DFT results

r2SCAN+rVV10 predicts that Y substituting for Hf at a (011)-oriented head-to-tail 90° domain wall in ferroelectric orthorhombic HfO2 (Pca21) (a twin that exchanges b and c, by the operation (a,c,b), charge -1, defect at (0, 0, 0) of the non-polar parent's cell, one defect per 74 Å² of wall) (remark: not checked against measurements; the periodic cell distorts the wall's potential step; uncorrected for its images' field, which can attract the wall) has a defect–domain-wall binding energy (positive = attractive) of 0.041 eV and an absolute difference in defect energy between the two domains of 0.001 eV.
LDA on r2SCAN+rVV10 geometries gives wurtzite AlN with a V_Al–O_N pair at the 180° (11-20) domain boundary (the armchair inversion boundary, charge -2, defect at (0.333, 0.667, 0) and (0.333, 0.667, -0.5) of the non-polar parent's cell, one defect per 107 Å² of wall) (remark: not checked against measurements; the defect partly reverses its neighbours; uncorrected for its images' field, which can attract the wall) a defect–domain-wall binding energy (positive = attractive) of 0.284 eV and an absolute difference in defect energy between the two domains of 0.856 eV.
LDA on r2SCAN+rVV10 geometries gives Y in place of Zr at the 180° domain wall on (010) in polar orthorhombic (Pca21) ZrO2 (with the tetragonal pattern reversed and the polar layers in register, which is locally Pbca, charge -1, defect at (0, 0, 0) of the non-polar parent's cell, one defect per 54 Å² of wall) (remark: not checked against measurements; uncorrected for its images' field, which can attract the wall) a defect–domain-wall binding energy (positive = attractive) of 0.036 eV and an absolute difference in defect energy between the two domains of 0.000 eV.
r2SCAN+rVV10 predicts that an oxygen vacancy point defect sitting on the 180° wall between polar domains, wall plane (10-10), in ZnO with the wurtzite (B4) structure (the zigzag inversion boundary IDB*, charge +2, one defect per 201 Å² of wall) (remark: not checked against measurements; uncorrected for its images' field, which can attract the wall) has a defect–domain-wall binding energy (positive = attractive) of 0.290 eV and an absolute difference in defect energy between the two domains of 0.001 eV.
r2SCAN on r2SCAN+rVV10 geometries predicts that Hf substituting for Zr at the 180° domain wall on (110) in ferroelectric orthorhombic (Pca2_1) Hf0.5Zr0.5O2 (with the tetragonal pattern reversed and the polar layers in register, cations ordered in planes that alternate along c, charge 0, defect at (0, 0.5, 0.5) of the non-polar parent's cell, one defect per 74 Å² of wall) (remark: not checked against measurements) has a defect–domain-wall binding energy (positive = attractive) of 0.007 eV and an absolute difference in defect energy between the two domains of 0.001 eV.
r2SCAN+rVV10 gives In_Al at the 180° domain wall parallel to (21-30) in hexagonal wurtzite AlN (an IDB* with a kink every 2½ cells, whose step moves those kinks, charge 0, one defect per 82 Å² of wall) (remark: not checked against measurements) a defect–domain-wall binding energy (positive = attractive) of 0.022 eV and an absolute difference in defect energy between the two domains of 0.000 eV.
LDA on r2SCAN+rVV10 geometries predicts that Sc in place of Ga paired with Sc in place of Ga at the 180° domain wall on (21-30) in wurtzite GaN (an IDB* with a kink every 2½ cells, whose step moves those kinks, charge 0, defect at (0.333, 0.667, 0) and (-0.667, -0.333, 0) of the non-polar parent's cell, one defect per 87 Å² of wall) (remark: not checked against measurements) has a defect–domain-wall binding energy (positive = attractive) of 0.136 eV and an absolute difference in defect energy between the two domains of 0.000 eV.
PBEsol on r2SCAN+rVV10 geometries gives substitutional F on the O site at the 180° (11-20) domain wall of LiNbO3 (R3c) (the Y wall, charge +1, defect at (0.625, 0.875, 0.25) of the non-polar parent's rhombohedral cell, one defect per 82 Å² of wall) (remark: not checked against measurements; uncorrected for its images' field, which can attract the wall) a defect–domain-wall binding energy (positive = attractive) of 0.177 eV and an absolute difference in defect energy between the two domains of 0.014 eV.